First-principles data

According to r²SCAN, a-W–Zn (62 at.% W and 38 at.% Zn) (remark: a learned potential made the glass; some cells are partly ordered; this method failed its lab check) has a total thermal conductivity k (100 K) of 1.76 W m-1 K-1, a total thermal conductivity k (150 K) of 2.47 W m-1 K-1, a total thermal conductivity k (200 K) of 3.16 W m-1 K-1, a total thermal conductivity k (250 K) of 3.82 W m-1 K-1, a total thermal conductivity k (400 K) of 5.80 W m-1 K-1 and a total thermal conductivity k (500 K) of 7.14 W m-1 K-1.
At the r²SCAN level, a-Mg–Ta–Ni (61 at.% Mg, 32 at.% Ta and 7 at.% Ni) (remark: a learned potential made the glass; the alloy has partly unmixed; some cells are partly ordered; this method failed its lab check) shows a total thermal conductivity k (600 K) of 11.2 W m-1 K-1.
At the r²SCAN level, a-Zr–Ta–Ni (59 at.% Zr, 34 at.% Ta and 7 at.% Ni) (remark: a learned potential made the glass; this method failed its lab check) shows a total thermal conductivity k (600 K) of 11.1 W m-1 K-1.
At the r²SCAN level, amorphous titanium-calcium (60 at.% Ti and 40 at.% Ca) (remark: a learned potential made the glass; the alloy has partly unmixed; this method failed its lab check) shows a total thermal conductivity k (100 K) of 1.62 W m-1 K-1, a total thermal conductivity k (150 K) of 2.28 W m-1 K-1, a total thermal conductivity k (200 K) of 2.92 W m-1 K-1, a total thermal conductivity k (250 K) of 3.54 W m-1 K-1, a total thermal conductivity k (400 K) of 5.41 W m-1 K-1 and a total thermal conductivity k (500 K) of 6.68 W m-1 K-1.
According to r²SCAN, a-Cu–Y–Ti (64 at.% Cu, 23 at.% Y and 13 at.% Ti) (remark: a learned potential made the glass; this method failed its lab check) has a total thermal conductivity k (100 K) of 1.98 W m-1 K-1, a total thermal conductivity k (150 K) of 2.80 W m-1 K-1, a total thermal conductivity k (200 K) of 3.59 W m-1 K-1, a total thermal conductivity k (250 K) of 4.37 W m-1 K-1, a total thermal conductivity k (400 K) of 6.68 W m-1 K-1 and a total thermal conductivity k (500 K) of 8.20 W m-1 K-1.
According to r²SCAN, a-Mo–Ta–Ni (59 at.% Mo, 29 at.% Ta and 12 at.% Ni) (remark: a learned potential made the glass; some cells are partly ordered; this method failed its lab check) has a total thermal conductivity k (600 K) of 13.1 W m-1 K-1.
According to r²SCAN, amorphous tungsten-silicon (70 at.% W and 30 at.% Si) (remark: a learned potential made the glass; this method failed its lab check) has a total thermal conductivity k (100 K) of 1.83 W m-1 K-1, a total thermal conductivity k (150 K) of 2.59 W m-1 K-1, a total thermal conductivity k (200 K) of 3.33 W m-1 K-1, a total thermal conductivity k (250 K) of 4.04 W m-1 K-1, a total thermal conductivity k (400 K) of 6.16 W m-1 K-1 and a total thermal conductivity k (500 K) of 7.60 W m-1 K-1.
According to r²SCAN, amorphous Ni66Si27P7 (remark: a learned potential made the glass; some cells are partly ordered; this method failed its lab check) has a total thermal conductivity k (100 K) of 2.11 W m-1 K-1, a total thermal conductivity k (150 K) of 3.01 W m-1 K-1, a total thermal conductivity k (200 K) of 3.84 W m-1 K-1, a total thermal conductivity k (250 K) of 4.64 W m-1 K-1, a total thermal conductivity k (400 K) of 7.00 W m-1 K-1 and a total thermal conductivity k (500 K) of 8.55 W m-1 K-1.
According to r²SCAN, a-Mo–W–Ti–B (34 at.% Mo, 16 at.% W, 10 at.% Ti and 40 at.% B) (remark: a learned potential made the glass; this method failed its lab check) has a total thermal conductivity k (600 K) of 9.39 W m-1 K-1.
At the r²SCAN level, a-W–Ti (78 at.% W and 22 at.% Ti) (remark: a learned potential made the glass; some cells are partly ordered; this method failed its lab check) shows a total thermal conductivity k (100 K) of 2.08 W m-1 K-1, a total thermal conductivity k (150 K) of 2.96 W m-1 K-1, a total thermal conductivity k (200 K) of 3.82 W m-1 K-1, a total thermal conductivity k (250 K) of 4.67 W m-1 K-1, a total thermal conductivity k (400 K) of 7.24 W m-1 K-1 and a total thermal conductivity k (500 K) of 9.00 W m-1 K-1.
According to r²SCAN, a-W–Si (62 at.% W and 38 at.% Si) (remark: a learned potential made the glass; this method failed its lab check) has a total thermal conductivity k (100 K) of 1.64 W m-1 K-1, a total thermal conductivity k (150 K) of 2.33 W m-1 K-1, a total thermal conductivity k (200 K) of 3.00 W m-1 K-1, a total thermal conductivity k (250 K) of 3.67 W m-1 K-1, a total thermal conductivity k (400 K) of 5.70 W m-1 K-1 and a total thermal conductivity k (500 K) of 7.07 W m-1 K-1.
At the r²SCAN level, non-crystalline Ni–Zr–N (54 at.% Ni, 19 at.% Zr and 27 at.% N) (remark: a learned potential made the glass; the alloy has partly unmixed; this method failed its lab check) shows a total thermal conductivity k (600 K) of 6.56 W m-1 K-1.
According to r²SCAN, non-crystalline Ni–Cu–Si–P (45 at.% Ni, 14 at.% Cu, 18 at.% Si and 23 at.% P) (remark: a learned potential made the glass; this method failed its lab check) has a total thermal conductivity k (100 K) of 1.80 W m-1 K-1, a total thermal conductivity k (150 K) of 2.55 W m-1 K-1, a total thermal conductivity k (200 K) of 3.26 W m-1 K-1, a total thermal conductivity k (250 K) of 3.95 W m-1 K-1, a total thermal conductivity k (400 K) of 5.98 W m-1 K-1 and a total thermal conductivity k (500 K) of 7.33 W m-1 K-1.
According to r²SCAN, amorphous calcium-aluminum-gallium (60 at.% Ca, 20 at.% Al and 20 at.% Ga) (remark: a learned potential made the glass; this method failed its lab check) has a total thermal conductivity k (600 K) of 5.90 W m-1 K-1.
According to r²SCAN, non-crystalline Ni–B–P (52 at.% Ni, 40 at.% B and 8 at.% P) (remark: a learned potential made the glass; this method failed its lab check) has a total thermal conductivity k (600 K) of 8.32 W m-1 K-1.
According to r²SCAN, amorphous titanium-copper (50 at.% Ti and 50 at.% Cu) (remark: a learned potential made the glass; this method failed its lab check) has a total thermal conductivity k (600 K) of 8.93 W m-1 K-1.
According to r²SCAN, non-crystalline Cu–Si–P (58 at.% Cu, 28 at.% Si and 14 at.% P) (remark: a learned potential made the glass; this method failed its lab check) has a total thermal conductivity k (600 K) of 7.24 W m-1 K-1.
According to r²SCAN, a-Zr–Si (62 at.% Zr and 38 at.% Si) (remark: a learned potential made the glass; this method failed its lab check) has a total thermal conductivity k (600 K) of 7.41 W m-1 K-1.
At the r²SCAN level, amorphous tantalum-nickel (80 at.% Ta and 20 at.% Ni) (remark: a learned potential made the glass; some cells are partly ordered; this method failed its lab check) shows a total thermal conductivity k (600 K) of 10.4 W m-1 K-1.
According to r²SCAN, a-Ti–Ta–Zr–P (46 at.% Ti, 15 at.% Ta, 15 at.% Zr and 24 at.% P) (remark: a learned potential made the glass; this method failed its lab check) has a total thermal conductivity k (600 K) of 8.12 W m-1 K-1.
At the r²SCAN level, amorphous Mo51Si49 (remark: a learned potential made the glass; this method failed its lab check) shows a total thermal conductivity k (600 K) of 7.93 W m-1 K-1.
At the r²SCAN level, a-Mo–Ti–Al (61 at.% Mo, 26 at.% Ti and 13 at.% Al) (remark: a learned potential made the glass; some cells are partly ordered; this method failed its lab check) shows a total thermal conductivity k (600 K) of 11.6 W m-1 K-1.
At the r²SCAN level, non-crystalline Ti–Mg–Cu–N (28 at.% Ti, 23 at.% Mg, 21 at.% Cu and 28 at.% N) (remark: a learned potential made the glass; the alloy has partly unmixed; some cells are partly ordered; this method failed its lab check) shows a total thermal conductivity k (100 K) of 1.35 W m-1 K-1, a total thermal conductivity k (150 K) of 1.93 W m-1 K-1, a total thermal conductivity k (200 K) of 2.48 W m-1 K-1, a total thermal conductivity k (250 K) of 3.01 W m-1 K-1, a total thermal conductivity k (400 K) of 4.58 W m-1 K-1 and a total thermal conductivity k (500 K) of 5.65 W m-1 K-1.
According to r²SCAN, non-crystalline Mo–W–B–N (37 at.% Mo, 13 at.% W, 40 at.% B and 10 at.% N) (remark: a learned potential made the glass; this method failed its lab check) has a total thermal conductivity k (100 K) of 1.83 W m-1 K-1, a total thermal conductivity k (150 K) of 2.60 W m-1 K-1, a total thermal conductivity k (200 K) of 3.32 W m-1 K-1, a total thermal conductivity k (250 K) of 4.02 W m-1 K-1, a total thermal conductivity k (400 K) of 6.10 W m-1 K-1 and a total thermal conductivity k (500 K) of 7.52 W m-1 K-1.
According to r²SCAN, a-Ni–W–B (50 at.% Ni, 33 at.% W and 17 at.% B) (remark: a learned potential made the glass; this method failed its lab check) has a total thermal conductivity k (600 K) of 10.2 W m-1 K-1.
At the r²SCAN level, amorphous Mo72Ni16Nb12 (remark: a learned potential made the glass; some cells are partly ordered; this method failed its lab check) shows a total thermal conductivity k (100 K) of 2.82 W m-1 K-1, a total thermal conductivity k (150 K) of 4.02 W m-1 K-1, a total thermal conductivity k (200 K) of 5.16 W m-1 K-1, a total thermal conductivity k (250 K) of 6.28 W m-1 K-1, a total thermal conductivity k (400 K) of 9.67 W m-1 K-1 and a total thermal conductivity k (500 K) of 12.0 W m-1 K-1.
At the r²SCAN level, amorphous W33Ni25P25B17 (remark: a learned potential made the glass; this method failed its lab check) shows a total thermal conductivity k (100 K) of 1.44 W m-1 K-1, a total thermal conductivity k (150 K) of 2.03 W m-1 K-1, a total thermal conductivity k (200 K) of 2.61 W m-1 K-1, a total thermal conductivity k (250 K) of 3.18 W m-1 K-1, a total thermal conductivity k (400 K) of 4.94 W m-1 K-1 and a total thermal conductivity k (500 K) of 6.15 W m-1 K-1.
According to r²SCAN, a-Ti–Al–W–Ta (39 at.% Ti, 30 at.% Al, 25 at.% W and 6 at.% Ta) (remark: a learned potential made the glass; some cells are partly ordered; this method failed its lab check) has a total thermal conductivity k (100 K) of 1.65 W m-1 K-1, a total thermal conductivity k (150 K) of 2.37 W m-1 K-1, a total thermal conductivity k (200 K) of 3.06 W m-1 K-1, a total thermal conductivity k (250 K) of 3.73 W m-1 K-1, a total thermal conductivity k (400 K) of 5.74 W m-1 K-1 and a total thermal conductivity k (500 K) of 7.07 W m-1 K-1.
At the r²SCAN level, non-crystalline W–Si–P (55 at.% W, 21 at.% Si and 24 at.% P) (remark: a learned potential made the glass; this method failed its lab check) shows a total thermal conductivity k (600 K) of 7.38 W m-1 K-1.
At the r²SCAN level, non-crystalline tungsten-silicon-nitrogen (60 at.% W, 20 at.% Si and 20 at.% N) (remark: a learned potential made the glass; this method failed its lab check) shows a total thermal conductivity k (600 K) of 7.31 W m-1 K-1.
According to r²SCAN, a-Zr–Nb–B (67 at.% Zr, 11 at.% Nb and 22 at.% B) (remark: a learned potential made the glass; this method failed its lab check) has a total thermal conductivity k (600 K) of 9.66 W m-1 K-1.
At the r²SCAN level, a-Zr–Si (68 at.% Zr and 32 at.% Si) (remark: a learned potential made the glass; this method failed its lab check) shows a total thermal conductivity k (100 K) of 1.62 W m-1 K-1, a total thermal conductivity k (150 K) of 2.29 W m-1 K-1, a total thermal conductivity k (200 K) of 2.93 W m-1 K-1, a total thermal conductivity k (250 K) of 3.55 W m-1 K-1, a total thermal conductivity k (400 K) of 5.43 W m-1 K-1 and a total thermal conductivity k (500 K) of 6.71 W m-1 K-1.